Computed values

## BaScPd2Ga2 (#164), using the BaYPd2Ga2 cell parameters
HSE results
electronic density of states near the Fermi level (within about 0.2 eV): 0.671 states/eV per atom

## Ru2Ni2GeSi (#99)
rev-vdW-DF2 results
electronic density of states near the Fermi level (within about 0.2 eV): 1.164 states/eV per atom
spin polarisation near the Fermi level: -21.90 %
largest single-site spin moment (m_max): 0.631 Bohr magnetons

## Zr2NiPb (P21/m)
vdW-DF-C09 results
electronic density of states near the Fermi level (within about 0.2 eV): 1.029 states/eV per atom

## BaSrTiNbO6 (#216), using the BaSrZrNbO6 cell parameters
DFT-LDA results
electronic density of states near the Fermi level (within about 0.2 eV): 0.240 states/eV per atom

## PtRh3 (#221)
r²SCAN results
electronic density of states near the Fermi level (within about 0.2 eV): 1.522 states/eV per atom
average v_F: 4.295 10⁵ m/s
intraband plasma frequency ω_p (isotropic average): 9.532 eV
ρ × λ (directional average): 3.284 10⁻¹⁶ Ω m²

## Ti4AsInN2 (#187), using the Ti4AuInN2 cell parameters
GGA-PBEsol results
electronic density of states near the Fermi level (within about 0.2 eV): 0.629 states/eV per atom

## TaFe3Ni2 (#42)
r²SCAN results
electronic density of states near the Fermi level (within about 0.2 eV): 0.596 states/eV per atom
spin polarisation near the Fermi level: -33.20 %
largest single-site spin moment (m_max): 3.012 Bohr magnetons

## Li2AuGe (F-43m)
DFT-LDA results
electronic density of states near the Fermi level (within about 0.2 eV): 0.261 states/eV per atom
average v_F: 9.602 10⁵ m/s